| compound | symmetry | case | theory | result |
|---|---|---|---|---|
| PoSe3 | P-3m1 | (0001) surface | r2SCAN+rVV10 | valence band maximum below the vacuum level 6.11 eV |
| Cu<sub>2</sub>BeSiTe<sub>4</sub> | I-4 | - | r2SCANh | net magnetization 0.00 Bohr magnetons per atom |
| NbV<sub>3</sub>O<sub>10</sub> | P-4m2 | - | TASK | calculated direct–fundamental bandgap difference (TASK) 0.00 eV |
| RuTe2 | Pa-3 | (110) surface | r2SCAN | surface energy 1.17 J m⁻² |